Calculated properties

SrLi4P2 (R-3m, No. 166)
functional: LAK
density ρ: 2.36 g/cm³

lithium borocarbide (P63/mmc, No. 194)
functional: DFT (PBE)
density ρ: 2.15 g/cm³
crystal binding energy relative to isolated atoms: 5.62 eV atom⁻¹

CuNI (C2/m, No. 12)
functional: r2SCAN meta-GGA
density ρ: 3.92 g/cm³
crystal binding energy relative to isolated atoms: 3.43 eV atom⁻¹

NbFe2MnO6 (P1, No. 1)
functional: r2SCAN meta-GGA
density ρ: 5.42 g/cm³
crystal binding energy relative to isolated atoms: 5.71 eV atom⁻¹

Hf2SrO4F2 (Pbcn, No. 60)
functional: r2SCAN+rVV10
density ρ: 8.03 g/cm³
formation energy ΔE_cp relative to the most competing phases: 85 meV atom⁻¹
crystal binding energy relative to isolated atoms: 7.08 eV atom⁻¹

stetindite (cerium(IV) orthosilicate)
functional: r2SCAN meta-GGA
density ρ: 5.06 g/cm³
formation energy ΔE_cp relative to the most competing phases: 22 meV atom⁻¹
crystal binding energy relative to isolated atoms: 6.68 eV atom⁻¹

In2Ba3S5Cl2 (Amm2, No. 38)
functional: r2SCAN meta-GGA
density ρ: 4.17 g/cm³
formation energy ΔE_cp relative to the most competing phases: 34 meV atom⁻¹
crystal binding energy relative to isolated atoms: 4.25 eV atom⁻¹

NaCl-type caesium hydride
functional: r2SCAN meta-GGA
density ρ: 3.43 g/cm³
formation energy ΔE_cp relative to the most competing phases: -69 meV atom⁻¹
crystal binding energy relative to isolated atoms: 1.77 eV atom⁻¹
measured: density 3.43 g/cm³, cohesive energy 82 kcal/mol (atomization energy per formula unit)

FeSc2H2 (I4/mmm, No. 139)
functional: r2SCAN meta-GGA
density ρ: 3.94 g/cm³
formation energy ΔE_cp relative to the most competing phases: 156 meV atom⁻¹
crystal binding energy relative to isolated atoms: 3.82 eV atom⁻¹
total density of states (TDOS) at E_F: 0.73 per eV per atom

CdAlBiTe (R3m)
functional: r2SCAN meta-GGA
density ρ: 5.89 g/cm³
formation energy ΔE_cp relative to the most competing phases: 2 meV atom⁻¹
crystal binding energy relative to isolated atoms: 2.59 eV atom⁻¹

Ba2SiTe4 (P21/m)
functional: DFT (PBE)
density ρ: 5.02 g/cm³
formation energy ΔE_cp relative to the most competing phases: -16 meV atom⁻¹
crystal binding energy relative to isolated atoms: 3.65 eV atom⁻¹
measured: density 5.2 g/cm³ (monoclinic, calculated from lattice parameters, X-ray)

dititanium trioxide (C2/m, No. 12)
functional: r2SCAN+U
density ρ: 4.26 g/cm³
formation energy ΔE_cp relative to the most competing phases: 55 meV atom⁻¹
measured: Ti2O3 (hexagonal, R-3c): density 4.6 g/cm³ (theoretical density)

AuMgCa (Pnma, No. 62)
functional: DFT (PBE)
density ρ: 6.02 g/cm³
crystal binding energy relative to isolated atoms: 2.82 eV atom⁻¹
total density of states (TDOS) at E_F: 0.51 per eV per atom

Mg7Si2Te3 (Imm2, No. 44)
functional: DFT (PBE)
density ρ: 2.97 g/cm³
crystal binding energy relative to isolated atoms: 2.70 eV atom⁻¹

MnGeO4 (Cmmm, No. 65)
functional: r2SCAN+U
density ρ: 5.70 g/cm³
formation energy ΔE_cp relative to the most competing phases: 0 meV atom⁻¹

La3Ba2As4 (R-3m, No. 166)
functional: r2SCAN meta-GGA
density ρ: 5.00 g/cm³
formation energy ΔE_cp relative to the most competing phases: 31 meV atom⁻¹
crystal binding energy relative to isolated atoms: 4.61 eV atom⁻¹
total density of states (TDOS) at E_F: 0.24 per eV per atom

CsCuBr3 (I4/mcm)
functional: r2SCAN+rVV10
density ρ: 4.91 g/cm³
formation energy ΔE_cp relative to the most competing phases: -29 meV atom⁻¹
crystal binding energy relative to isolated atoms: 2.99 eV atom⁻¹
total density of states (TDOS) at E_F: 0.16 per eV per atom

LaCa3Sb3 (R3c, No. 161)
functional: r2SCAN+rVV10
density ρ: 4.78 g/cm³
formation energy ΔE_cp relative to the most competing phases: -34 meV atom⁻¹
crystal binding energy relative to isolated atoms: 4.07 eV atom⁻¹

CuMnO(SO4) (C2/c)
functional: r2SCAN meta-GGA
density ρ: 4.16 g/cm³
formation energy ΔE_cp relative to the most competing phases: 85 meV atom⁻¹
crystal binding energy relative to isolated atoms: 4.44 eV atom⁻¹
total density of states (TDOS) at E_F: 0.09 per eV per atom

FeTlF4 (C2/c, No. 15)
functional: r2SCAN+U
density ρ: 6.17 g/cm³
formation energy ΔE_cp relative to the most competing phases: -24 meV atom⁻¹

rock-salt strontium monotelluride (Fm-3m, No. 225)
functional: DFT (PBE)
density ρ: 4.71 g/cm³
crystal binding energy relative to isolated atoms: 3.76 eV atom⁻¹
measured: density 4.83 g/cm³ (rock-salt), cohesive energy 660 kJ/mol (heats of formation)

NiMnAs (P-62m, No. 189)
functional: r2SCAN+rVV10
density ρ: 7.74 g/cm³
crystal binding energy relative to isolated atoms: 4.22 eV atom⁻¹
total density of states (TDOS) at E_F: 0.385 per eV per atom

MoSc2B6 (R-3m, No. 166)
functional: r2SCAN meta-GGA
density ρ: 4.97 g/cm³
crystal binding energy relative to isolated atoms: 6.53 eV atom⁻¹
total density of states (TDOS) at E_F: 0.073 per eV per atom

CuEr2O4 (I4/mmm, No. 139)
functional: r2SCAN meta-GGA
density ρ: 9.21 g/cm³
formation energy ΔE_cp relative to the most competing phases: 41 meV atom⁻¹

mercurous tellurite (Pma2, No. 28)
functional: r2SCAN+D4
density ρ: 7.96 g/cm³
formation energy ΔE_cp relative to the most competing phases: 44 meV atom⁻¹
measured: density 8.108 g/cm³ (magnolite, calculated from X-ray cell)

Cd3KCs2 (P63/mmc, No. 194)
functional: r2SCAN meta-GGA
density ρ: 3.86 g/cm³
formation energy ΔE_cp relative to the most competing phases: 91 meV atom⁻¹
total density of states (TDOS) at E_F: 0.96 per eV per atom

Ga2CuSe3Br (Cm, No. 8)
functional: r2SCAN+rVV10
density ρ: 5.12 g/cm³
formation energy ΔE_cp relative to the most competing phases: 25 meV atom⁻¹
crystal binding energy relative to isolated atoms: 3.48 eV atom⁻¹

Na5LiO3 (P-3m1)
functional: r2SCAN meta-GGA
density ρ: 2.41 g/cm³
formation energy ΔE_cp relative to the most competing phases: 34 meV atom⁻¹
crystal binding energy relative to isolated atoms: 3.15 eV atom⁻¹

CuRbSb2Te4 (R3m, No. 160)
functional: r2SCAN+rVV10
density ρ: 5.79 g/cm³
formation energy ΔE_cp relative to the most competing phases: 55 meV atom⁻¹
crystal binding energy relative to isolated atoms: 2.88 eV atom⁻¹

Sc2TiCo2 (I4/mmm)
functional: DFT (PBEsol)
density ρ: 5.36 g/cm³
total density of states (TDOS) at E_F: 1.05 per eV per atom

CrVO4-type indium orthovanadate
functional: DFT (PBEsol)
density ρ: 4.68 g/cm³
measured: InVO4 (phase not stated): density 4.61 g/cm³ (crystalline phase)

FeTaSi (P-62m, No. 189)
functional: r2SCAN meta-GGA
density ρ: 10.77 g/cm³
formation energy ΔE_cp relative to the most competing phases: 8 meV atom⁻¹
crystal binding energy relative to isolated atoms: 6.28 eV atom⁻¹
total density of states (TDOS) at E_F: 0.42 per eV per atom